compound  symmetry  method  v_t (polycrystal) [km/s]  elastic-constant Debye temperature T_D [K]
Co3NiB4  Pm  PET-OMat-S (machine-learned potential)  4.250  712.0
Ni₄In₆BiSb  Amm2  SevenNet-0 (machine-learned potential)  1.047  131.7
Ti₄Nb₄Mo₄Co₃Cu  P4̄3m  MACE-MPA-0 (machine-learned potential)  2.870  387.5
Ta₃NbCr₃  P6̄m2  PET-OMat-S (machine-learned potential)  2.669  356.7
Al₅GaAsP₅  R3  PET-MAD-S 1.6+D3(BJ) (machine-learned potential)  4.022  485.4
Ca₂Ta₃NbRu₆  I4mm  SevenNet-l3i5 (machine-learned potential)  1.998  258.3
Mg₇HgS₂Te₆  Pm  PET-OMat-S (machine-learned potential)  1.799  190.2
In₂AlGaS₄  C2  PET-OMat-S (machine-learned potential)  1.406  157.0
NbMo2N3  P6322  PET-MAD-S 1.6 (machine-learned potential)  4.329  658.3
CdGa₂SnO₆  C2/c  DFT (PBEsol)  2.517  352.2
Cd₂Zn₃S₄Se  Imm2  DFT (PBEsol)  2.288  273.3
Zr₄Si₄Te₂SeS  I4mm  PET-OMat-S (machine-learned potential)  3.011  362.1
Mo3MnGa2C2  P3m1  DFT (PBEsol)  3.582  512.8
Ru₂Ni₃Al₂Si₃  Amm2  DFT (PBEsol)  3.109  457.6
W₂PdPt₅  C222  MACE-MPA-0 (machine-learned potential)  2.393  320.8
Fe₂Sb₂SeS  P1̄  MACE-MPA-0 (machine-learned potential)  3.222  410.1
Ti4NbVSi4  P4/m  PET-MAD-S 1.6 (machine-learned potential)  4.712  629.2
SrCoSeO₆  P312  DFT (PBEsol)  3.290  475.1
Ba₃Mg₆Pt₃Ag₂Au  Fmm2  MACE-MPA-0 (machine-learned potential)  1.683  191.6
Li₄TeSeO₈  P222₁  DFT (PBEsol)  3.225  490.1
Ta₄IrRhNi₁₆  P1̄  DFT (PBEsol)  2.755  403.2
Sr₂CaPdAl₃Ge₂  Amm2  DFT (r2SCAN)  2.964  347.8
Ti₄Pd₂Si₃Ge  Amm2  DFT (r2SCAN)  3.939  528.5
Cu₄Zn₂SnGeSe₈  Amm2  MACE-MPA-0 (machine-learned potential)  2.015  235.7
Mn₇FeB₈  Cm  PET-OMat-S (machine-learned potential)  5.076  824.2
InGa₃As₂Sb₂  Cm  PET-OMat-S (machine-learned potential)  2.298  248.9
In₂AlBSb₄  Cm  DFT (PBEsol)  2.188  237.6
Ge₄Sn₄Se₃STe₄  Pm  PET-OMAD-S (machine-learned potential)  1.801  201.9
Sc3SeTeS  C2/c  PET-OMAD-S (machine-learned potential)  2.959  359.9
Mg₂CdZnS₄  Cm  DFT (PBEsol)  2.459  293.1
Ba₄PdRh₇Cd₄  Cm  PET-OMat-S (machine-learned potential)  1.347  150.9
Ti2Ni12AlGa  I4/mmm  PET-OMat-S (machine-learned potential)  3.340  491.9